Computed values

Q: What does RPBE//rev-vdW-DF2 give for the reaction dmpd* + O* → CH3C(CH2)CC(CH2)CH3* + OH* on Ru(10-11) (dmpd: 2,4-dimethylpentadienyl) (remark: not checked against measurements)?
A: The reaction energy (each species adsorbed separately) is 0.18 eV.

Task: estimate the r2SCAN+rVV10 result for the reaction Hf(OtBu)4 → Hf(OtBu)3* + OtBu* (Hf(OtBu)4 = tetrakis(tert-butoxo)hafnium) on bare Mo(110) (1.54 nm² cell) (remark: not checked against measurements).
Answer: reaction energy (from the separated reactants to the adsorbed products, with the surface annealed) -3.85 eV